First-principles data

SrMgPd2Ga in I-4m2, tetragonal, (100) facet, 4.2 Å film
functional: DFT (LDA)
remark: doubtful: it includes the strain energy of another functional's geometry
surface energy: 1.0 J/m2